First-principles data

PBEsol gives strained Si(111) (−2.3%) functionalized with ⅔ monolayer of H and ⅓ monolayer of I (remark: counted from the hydrogen-terminated face) a surface stress change Δτ of 0.0922 N/m.